Computed values

MoSi2(001) grown on YCuS2(100) by r²SCAN+rVV10 (remark: this method failed a lab check: work of separation) -> interfacial work of separation 0.926 J/m²
In(110) on a HfO2(010) [Pbca] substrate, coincidence cell 2 by r²SCAN+rVV10 with HSE06 band edges (remark: this method failed a lab check: a barrier's change between two metals on one substrate) -> Schottky barrier Φn 1.44 eV, Schottky barrier Φp 4.57 eV
Cs2SnCl6(110) grown on GaAs(110) by r²SCAN+rVV10 -> interfacial work of separation 0.380 J/m², minimum interfacial distance 2.24 Å, interface dipole (ID) -0.0731 eV
AgCu2PS4(010) grown on Sb2Te3(0001) by r²SCAN+rVV10 -> interfacial work of separation 0.276 J/m², minimum interfacial distance 3.53 Å, interface dipole (ID) 0.0448 eV
AlInAs2(001) [zincblende (100)]/AuBr(001) interface by r²SCAN+rVV10 with HSE06 band edges -> valence-band edge of AlInAs2 above that of AuBr 1.39 eV, conduction-band edge of AlInAs2 above that of AuBr 0.282 eV
Co2MnGe(100) grown on monoclinic Al2O3(100) by r²SCAN+rVV10 -> minimum interfacial distance 2.11 Å, interface dipole (ID) 1.12 eV
ordered LiTa0.75Nb0.25O3 (space group R3) by r2SCAN -> K0 129 GPa
GaP(110) grown on NaF(100), coincidence cell 2 by r²SCAN+rVV10 -> interfacial work of separation 0.261 J/m², minimum interfacial distance 1.94 Å, interface dipole (ID) 0.933 eV
PtSSe/PtSe2 van der Waals heterostructure by r²SCAN+rVV10 with HSE06 band edges -> conduction-band edge of PtSSe above that of PtSe2 0.207 eV
InGaP (81.25% In)/In0.75Ga0.25P0.625Sb0.375 heterostructure, strained to InP (110) by HSE06+SOC -> conduction-band edge of In0.75Ga0.25P0.625Sb0.375 above that of In0.8125Ga0.1875P 0.124 eV, valence-band edge of In0.8125Ga0.1875P above that of In0.75Ga0.25P0.625Sb0.375 -0.700 eV, theoretical band gap Eg of In0.8125Ga0.1875P 1.31 eV, theoretical band gap Eg of In0.75Ga0.25P0.625Sb0.375 0.734 eV
La2ZnBi4 (space group P-4m2) by r²SCAN+rVV10 -> volume 30 A^3/atom
P42/nmc Nb4O5(100) on Im-3m W(110) by r²SCAN+rVV10 -> interfacial work of separation 3.94 J/m², minimum interfacial distance 2.03 Å, contact potential difference Φ(Nb4O5) − Φ(W) -0.719 eV
Pt(111) grown on PbO(100) by r²SCAN+rVV10 (remark: this method failed a lab check: work of separation) -> interfacial work of separation 1.18 J/m²
SrZn2As2(0001) grown on ZrS2(0001) by r²SCAN+rVV10 -> interfacial work of separation 0.382 J/m², minimum interfacial distance 2.59 Å, interface dipole (ID) -0.654 eV
ZnTe(100)/SrS2(001) interface by r²SCAN+rVV10 with HSE06 band edges -> valence-band edge of ZnTe above that of SrS2 -0.0833 eV, conduction-band edge of ZnTe above that of SrS2 -0.425 eV
SrTl(110) grown on CuAlS2(101) by r²SCAN+rVV10 -> minimum interfacial distance 2.79 Å, interface dipole (ID) -1.79 eV